Calculated properties

At the PET-OMAD-S (machine-learned potential) level, Li4Si2SeS5 (space group Cm) shows a bulk modulus of 36 GPa.

According to SevenNet-0 (machine-learned potential), CsKRhF6 (space group P3m1) (remark: doubtful: it relaxed to a cell whose proportions differ from the given one's by over 8%) has a bulk modulus of 13 GPa.

According to PET-MAD-S 1.6 (machine-learned potential), AlWTi2 (space group P4/mmm) has a bulk modulus of 140 GPa.

According to DFT-PBEsol, LaZn2GaAl (space group Imm2) has a bulk modulus of 82 GPa.

At the PET-MAD-S 1.6 (machine-learned potential) level, ZnRuHf2 (space group P4/mmm) shows a bulk modulus of 137 GPa.

At the DFT-PBEsol level, SnPbCdZnRb4 (space group Cm) shows a bulk modulus of 13 GPa.

At the DFT-PBEsol level, BaSrUCoO6 (space group F-43m) shows a bulk modulus of 135 GPa.

At the SevenNet-l3i5 (machine-learned potential) level, Al4ZrTi2O12 (space group R-3) shows a bulk modulus of 212 GPa.

At the EAM (force field) level, FeMoTa2 (space group Fm-3m) shows a bulk modulus of 184 GPa.

At the HSEsol level, InY3O (space group P6_3/mmc) shows a bulk modulus of 79 GPa.

According to MACE-MPA-0 (machine-learned potential), Rh3IrV6 (space group Amm2) has a bulk modulus of 187 GPa.

According to PET-MAD-S 1.6 (machine-learned potential), CaBa2F6 (space group Immm) has a bulk modulus of 67 GPa.

At the MACE-MPA-0+D3(BJ) (machine-learned potential) level, VSeSH (space group Pm) shows a bulk modulus of 43 GPa.

At the MACE-MPA-0 (machine-learned potential) level, Ti4MgCa3O12 (space group Pm) shows a bulk modulus of 137 GPa.

In experiments on HfGeO4 (I41/a), the bulk modulus is 242 GPa. According to DFT-PBEsol, HfGeO4 (space group P-421m) has a bulk modulus of 219 GPa.

At the MACE-MPA-0 (machine-learned potential) level, SnZr2Pb3O9 (space group Cm) shows a bulk modulus of 114 GPa.